DFT results

ZrTiAg<sub>8</sub> [C2/m]; EAM (force field); incompressibility: 94 GPa